Computed values

Sn<sub>2</sub>GeSiO<sub>8</sub> in Imm2, No. 44, (001)-plane biaxial strain: -2.4% | WC | calculated E<sub>g</sub> 1.26 eV
BaCa2PbS in P4/mmm | PBE | atomic volume 35.3 Å³ per atom
Li<sub>2</sub>NbBiSe<sub>6</sub> in R-3, No. 148 | MACE-MPA-0 (machine-learned potential) (remark: without LO-TO splitting) | ω<sub>max</sub>(Γ) 249 cm^-1
TaO<sub>2</sub>F in P4/mmm, No. 123, uniaxial strain ε = -0.75% along [110] | GW (G0W0@PBE) | calculated E<sub>g</sub> 2.92 eV [experimental value: unstrained TaO2F (Pm-3m): optical gap = 4.1 eV (powder, diffuse reflectance)]
CaZn2BiSb in Pmmm | PET-OMAD-S (machine-learned potential) (remark: without LO-TO splitting) | ω<sub>max</sub>(Γ) 262 cm^-1
Mo<sub>6</sub>PbSn in Pm-3, No. 200 | PET-OMAD-S (machine-learned potential) | formation energy per atom 0.22 eV per atom
purple plague (AuAl2) in Fm-3m | PBEsol | bulk elastic modulus 116 GPa
NaMg14Nb in P-6m2, -1.5% biaxial strain in the (11-20) plane | PBEsol | density of states within about 0.4 eV of the Fermi energy 0.528 states/eV per atom | mean in-plane stress (negative in compression) -0.604 GPa
GaBSb<sub>2</sub> in P-4m2, No. 115 | optB88-vdW (remark: without LO-TO splitting) | ω<sub>max</sub>(Γ) 499 cm^-1
PbHfMoO<sub>6</sub> in F-43m, No. 216, lattice parameters set to BaHfMoO<sub>6</sub> values | PET-MAD-S 1.6 (machine-learned potential) | lowest Γ-point phonon frequency excluding acoustic modes (imaginary reported as negative) -108.7 cm^-1
Si<sub>2</sub>CGe in P3m1, No. 156, (0001)-plane biaxial strain: -0.5% | PBEsol | density of states within about 0.4 eV of the Fermi energy 0.236 states/eV per atom | E(ε) − E(0) 0.542 meV per atom | mean in-plane stress (negative in compression) -0.750 GPa
L12 MnNi3 in Pm-3m, -2.25% biaxial strain in the (001) plane | LDA | density of states within about 0.2 eV of the Fermi energy 1.059 states/eV per atom | average v<sub>F</sub> 2.542 10⁵ m/s | spin polarization P close to the Fermi level -2.12 % | maximum atom-resolved spin moment 3.366 μB [experimental value: unstrained MnNi3 (Pm-3m): ordered moment = 3.2 μB (for Mn, ordered alloy)]
YAuOS in P3m1, No. 156 | HSE06@PBE | calculated lowest direct band-gap energy E<sub>dir</sub> 2.429 eV
SrCuNiF<sub>6</sub> in P-31c, No. 163 | PBE+U | atomic volume 14.4 Å³ per atom
Ta<sub>3</sub>Ru<sub>5</sub>B<sub>2</sub> in P4/mbm, No. 127 | PBE | cell length a 9.450 Å
Ti<sub>2</sub>Sn<sub>3</sub>S<sub>5</sub>Se<sub>5</sub> in P3m1, No. 156 | PET-OMAD-S+D3(BJ) (machine-learned potential) | atomic volume 20.9 Å³ per atom
In<sub>2</sub>GaAlS<sub>6</sub> in P-6m2, No. 187 | HSE06 | calculated E<sub>g</sub> 1.10 eV
Sn<sub>2</sub>PtS<sub>2</sub>Se<sub>4</sub>, 2D sheet, biaxial strain ε<sub>∥</sub> = +3.2% | PBE | valence band maximum below the vacuum level 6.20 eV
ScAg<sub>2</sub>CoF<sub>7</sub> in Imma, No. 74 | PBE+U | maximum atom-resolved spin moment 2.790 μB
Y<sub>2</sub>InN<sub>3</sub> in I4/mmm, No. 139 | PBE (remark: doubtful) | electron band mass 0.28 m₀
HfTiW<sub>4</sub> in F-43m, No. 216, [001], [110] shear strain component = +1.5% | PBE | calculated E<sub>g</sub> 0.00 eV
RhCo in P3m1, No. 156 | PBE (remark: doubtful: it includes the strain energy of another functional's geometry) | formation energy per atom 0.07 eV per atom
Ca<sub>2</sub>FeTaO<sub>6</sub> in I4/m, No. 87 | PET-OMat-S (machine-learned potential) (remark: not the ground state; without LO-TO splitting) | ω<sub>max</sub>(Γ) 825 cm^-1
ZnSnO<sub>2</sub> in Pm, No. 6, pressurized to 8 GPa | PBEsol | atomic volume 13.7 Å³ per atom